Calculated properties

ωB97M-V//ωB97X-D3(BJ) run on gas-phase ion-pair formation e⁻ + Ru(allyl)I(CO)2 → Ru(allyl)I(CO)⁻ + CO⁺ + e⁻ (remark: not checked against measurements) finished: 0 K thermochemical threshold energy = 13.47 eV
r2SCAN-D4//ωB97X-D3(BJ) run on the gas-phase dissociative electron attachment e⁻ + SiFClBrI → SiFClI⁻ + Br (remark: not checked against measurements) finished: 0 K thermochemical threshold energy = 1.05 eV